DFT results

Compound, Space group, System, Theory, Remark, Result
ordered inverse spinel magnesium orthotitanate, -, Mg_Ti center, r2SCAN with HSE06 band edges, further charges may be stable, (-1/-2) double acceptor level above the valence band 2.17 eV; (-1/-2) double acceptor level below the conduction band 3.07 eV
diamond-cubic germanium, Fd-3m, (B_Ge + Bi_Ge) complex, HSE06, shallow levels aren't counted, equilibrium charge state over the whole gap 0 e
triclinic CaAsO₃ (001) surface, P-1, "outermost layer AsO₂, subsurface As", r2SCAN, -, change in distance of the outermost As atoms from the slab midplane on relaxation 0.43 angstrom
Ti2RhIrAs2, Pm, "N on As's site, site 1b at 0.12 0.5 0.88", r2SCAN with HSE06 band edges, -, free-to-bound emission linewidth at room temperature (hole capture in charge state -1) 0.36 eV